crystal; case; method; remark; total electron ionization cross section at 10 eV [Å²]; total electron ionization cross section at 12 eV [Å²]; total electron ionization cross section at 15 eV [Å²]; total electron ionization cross section at 20 eV [Å²]; total electron ionization cross section at 30 eV [Å²]; total electron ionization cross section at 50 eV [Å²]
gaseous Sn(SiH3)4; name: tetrakis(silyl)tin; binary-encounter-Bethe (BEB) theory on G0W0 levels//ωB97X-D3(BJ); not checked against measurements; 0.257; 1.65; 5.52; 12.0; 19.8; 23.7